Calculated properties

Within r2SCAN shifted to the HSE06 gap, Nb$_2$Ru$_3$Ge$_2$ (R3m) is found to have an ordinary refractive index at 589 nm of 6.96 and a refractive index n$_c$ at 589 nm of 7.06.
Rb$_2$AgFeBr$_6$ (Fm-3m) was studied in r2SCAN+U+rVV10 shifted to the HSE06 gap, where its n(0) equals 2.24, its ε$_∞$ equals 5.02, its index of refraction at 589 nm equals 3.06, its direct absorption edge (α = 1 μm⁻¹) equals 2.17 eV, its theoretical absorption onset energy minus bandgap equals 0.66 eV and its direct absorption edge (α = 10 μm⁻¹) equals 2.22 eV.
Within r²SCAN, Y$_2$IrSn$_2$ (C2/m) is found to have an Im ε$_{inter}$ at ħω = 0.5 eV of 37, an Im ε$_{inter}$ at ħω = 0.75 eV of 27, an Im ε$_{inter}$ at ħω = 1 eV of 22, an Im ε$_{inter}$ at ħω = 1.25 eV of 18, an Im ε$_{inter}$ at ħω = 1.5 eV of 17 and an Im ε$_{inter}$ at ħω = 2 eV of 15.
Within r²SCAN, CoSeS (P213) is found to have a N(E$_F$) of 0.29 per eV per atom.
Within r²SCAN, AlZr$_6$N$_4$ (Cmcm) is found to have an Im ε$_{inter}$ at ħω = 0.5 eV of 61, an Im ε$_{inter}$ at ħω = 0.75 eV of 46, an Im ε$_{inter}$ at ħω = 1 eV of 39, an Im ε$_{inter}$ at ħω = 1.25 eV of 30, an Im ε$_{inter}$ at ħω = 1.5 eV of 24 and an Im ε$_{inter}$ at ħω = 2 eV of 16.
Within r2SCAN+rVV10, BiTaF$_8$ (P2$_1$/m) is found to have a dE_g/dP of -71.5 meV/GPa, a theoretical bandgap volume deformation potential α$_V$ of 2.22 eV, a theoretical change in the smallest direct energy gap per unit volumetric strain of 1.91 eV and a B of 31.1 GPa.
C$_{11}$H$_9$F$_3$N$_4$O$_7$S (P-1) was studied in r2SCAN+rVV10, where its nitrogen 2p occupation number per atom equals 2.4, its band center ε_2p − E$_{VBM}$ of occupied N states equals -6.63 eV, its sulfur 3p occupation number per atom equals 1.4, its band center ε_3p − E$_{VBM}$ of occupied S states equals -5.74 eV, its fluorine 2p occupation number per atom equals 5.1 and its band center ε_2p − E$_{VBM}$ of occupied F states equals -5.69 eV.
Mg$_3$Pt (P6$_3$cm) was studied in r²SCAN, where its Im ε$_{inter}$ at ħω = 0.5 eV equals 74, its Im ε$_{inter}$ at ħω = 0.75 eV equals 42, its Im ε$_{inter}$ at ħω = 1 eV equals 33, its Im ε$_{inter}$ at ħω = 1.25 eV equals 21, its Im ε$_{inter}$ at ħω = 1.5 eV equals 13 and its Im ε$_{inter}$ at ħω = 2 eV equals 15.